Computed values

Al4GeSiTe2 (space group I-4) | HSE06 hybrid DFT | theoretical direct band gap: 1.59 eV